When tetragonal SrTiO$_{3}$ (strontium titanate) [P4mm] (+1.6% (001) biaxial strain) is calculated with PBEsol, the unit cell dimension a is 3.951 Å, the lattice parameter c is 3.857 Å, the density ρ is 5.060 g/cm^3, the average nearest-neighbor distance is 2.105 Å, the longest Sr–X distance (X = first-shell neighbor) is 2.794 Å and the ε$_{⊥}$ (normal to the (001) plane) is -1.183 %. As measured, unstrained SrTiO3 (perovskite, Pm-3m) has a density of 5.12 g/cm³ (from unit-cell volume).
When trigonal Ga$_{4}$Al$_{2}$N$_{5}$P [P3m1] (+2.4% (0001) biaxial strain) is calculated with PBE, the unit cell dimension a is 3.361 Å, the lattice parameter c is 16.06 Å, the density ρ is 4.585 g/cm^3, the average nearest-neighbor distance is 1.984 Å, the d$_{min}$(P–first shell) is 2.235 Å and the longest P–X distance (X = first-shell neighbor) is 2.395 Å.
We ran PBEsol on InBN2 [R3m] (at 10 GPa) and found that its unit cell dimension a is 2.977 Å, its lattice parameter c is 15.39 Å, its density ρ is 6.480 g/cm^3, its average nearest-neighbor distance is 1.678 Å, its d$_{min}$(N–first shell) is 1.441 Å and its longest N–X distance (X = first-shell neighbor) is 1.792 Å.
We ran PBEsol on orthorhombic SnGeSi$_{2}$O$_{8}$ [Pmmm] and found that its unit cell dimension a is 2.869 Å, its lattice parameter b is 6.231 Å, its lattice parameter c is 6.300 Å, its density ρ is 5.536 g/cm^3, its average nearest-neighbor distance is 1.834 Å and its d$_{min}$(Si–first shell) is 1.740 Å.
When TaSiC2 [Pm] (+1% biaxial strain in the (001) plane) is calculated with LDA, the unit cell dimension a is 5.711 Å, the lattice parameter b is 3.214 Å, the lattice parameter c is 13.04 Å, the density ρ is 8.084 g/cm^3, the average nearest-neighbor distance is 1.925 Å and the d$_{min}$(Si–first shell) is 1.854 Å.
We ran r²SCAN on rhombohedral Cd$_{3}$SSe$_{2}$ [R3] (+3% (0001) biaxial strain) and found that its unit cell dimension a is 7.640 Å, its lattice parameter c is 20.36 Å, its density ρ is 5.104 g/cm^3, its average nearest-neighbor distance is 2.619 Å, its d$_{min}$(Se–first shell) is 2.657 Å and its longest Se–X distance (X = first-shell neighbor) is 2.711 Å.
We ran PBE on In6AlAs4Sb3 [R3m] (+2% biaxial strain in the (0001) plane) and found that its unit cell dimension a is 4.563 Å, its lattice parameter c is 75.84 Å, its density ρ is 5.030 g/cm^3, its average nearest-neighbor distance is 2.710 Å, its d$_{min}$(As–first shell) is 2.675 Å and its longest As–X distance (X = first-shell neighbor) is 2.755 Å.
When a sheet of CoC2N2S2 is calculated with PBE, the unit cell dimension a is 3.654 Å, the lattice parameter b is 10.27 Å, the average nearest-neighbor distance is 1.407 Å, the height difference Δz between the highest and lowest atoms is 2.946 Å, the d$_{min}$(N–first shell) is 1.176 Å and the longest N–X distance (X = first-shell neighbor) is 1.176 Å.